Task: estimate the r²SCAN result for Ti₂IrAl₅ (space group C222).
Answer: a 5.483 Å, b-axis length 8.081 Å, c lattice constant 5.477 Å, mass density 5.787 g/cm³ and mean distance to the closest neighbouring atom 2.718 Å